DFT results

Within PBEsol on HSE06 geometries, Tc incorporated on the In sublattice in bixbyite In<sub>2</sub>O<sub>3</sub> [No. 206] (charge +3, spin 1/2, on the In site with 6 O at a mean 2.19 Å, about C2 symmetry, nucleus: In with 5 O at 2.08 to 2.20 Å, 3.48 Å from the atom with the most spin, mean of 2 alike) (remark: the isotropic part lacks core polarization) is found to have an indium-115 isotropic HFC constant of 26.4 MHz and an axial hyperfine parameter b for indium-115 (with A∥ = a + 2b) of 0.71 MHz.